Calculated properties

At the r2SCAN+rVV10 level, Cmcm ZrSi2(001) on P63/mmc CuScO2(10-10) shows a shortest distance across of 1.74 Å and an interface dipole of 1.07 eV.

At the a dielectric-dependent hybrid with spin–orbit coupling level, the Pb0.5Sr0.5SnO3/BaTi0.25Hf0.75O3 heterojunction (substrate: La0.5Bi0.5ScO3(001)) shows a hole barrier from the first layer into the second of 0.635 eV, a calculated first layer's gap of 3.323 eV and a calculated second layer's gap of 4.531 eV.

According to r2SCAN+rVV10, a film of NiAs(10-10) (P63/mmc) on GaSb(110) (F-43m) has a shortest distance across of 2.51 Å and an interface dipole of 0.57 eV.

According to r2SCAN+rVV10 with HSE06 band edges, 1L phosphorene supported on Ir(100) (remark: the sheet didn't stay whole; this method failed a lab check: a barrier's change between two contacts, against spectra) has an electron barrier of 0.038 eV and a hole barrier of 1.48 eV.

According to r2SCAN with HSE06 band edges, the RhBi–4H-SiC(0001) interface (remark: this method failed its lab check) has an electron barrier of 1.26 eV and a hole barrier of 1.87 eV.

At the r2SCAN+rVV10 with HSE06 band edges level, I41/amd BaCu2O2(001) on F-43m ZnSe(100) shows a valence offset (film less substrate) of -0.31 eV and a conduction offset (film less substrate) of -0.07 eV.

At the r2SCAN+rVV10 level, 1L GaTe supported on Re(0001) shows a unrelaxed work of separation of 1.153 J/m², a spacing of 2.592 Å, a work function of the contact of 5.160 eV and a change of vacuum level on adding the sheet of -1.106 eV.

According to HSE06 with spin–orbit coupling, the In0.5625Ga0.4375P0.9375Sb0.0625/ZnSe0.625S0.375 heterojunction (substrate: GaAs(110)) (remark: this method failed a lab check: barrier for electrons) has an electron barrier from the first layer into the second of -0.054 eV.